At the HSE06+D3 level, bismuth telluride in P-3m1 ((0001) in-plane biaxial strain of +1%) shows a unit-cell edge length a of 4.408 Å, a length of lattice vector c of 10.70 Å, a ρ of 7.384 g/cm3, a mean nearest-neighbour (NN) spacing of 3.091 Å, a distance from tellurium to the closest atom in its first coordination shell of 3.051 Å and a distance from Te to its farthest first-shell neighbor of 3.251 Å. In the lab, unstrained Bi2Te3 (tellurobismuthite, R-3m) shows a density of 7.74 g/cm³. According to DFT-r2SCAN, GaB4NP4 in R3m has a unit-cell edge length a of 3.210 Å, a length of lattice vector c of 40.31 Å, a ρ of 3.474 g/cm3 and a mean nearest-neighbour (NN) spacing of 1.901 Å.